According to GGA-PBE, Cd1 Ge1 O6 Sn1 Zn1 (No. 146) (+3.6% shear, axes [0001] and [1-100]) has a mean electron effective mass of 0.19 m_e.